Calculations on the etch step (*O)3Si(OSi(CH3)3) + HF(g) + HF(g) → (*O)2SiF(OSi(CH3)3) + *OH + HF(g) (HF breaking the Si-O back bond, with a second HF as the proton's relay) on amorphous SiO2 bearing 2.1 trimethylsiloxy groups and 2.1 OH groups per nm² (four-coordinate Si site, Si-O = 1.60/1.60/1.66/1.66 Å in the initial state, 1.66 Å bond dissociates, 1.45 nm² periodic cell) with HSE06-D3(BJ)//r²SCAN+rVV10 with a ωB97M-V cluster correction (remark: r2SCAN+rVV10 missed its lab check on barriers; one patch of a glass that a learned potential made; one site of one small amorphous model; the reference surface relaxed to a lower form) yield an Ea (from the adsorbed state) of 1.02 eV, a ΔE‡ measured from the separated reactants of 0.13 eV and a reverse barrier from the adsorbed products of 1.43 eV.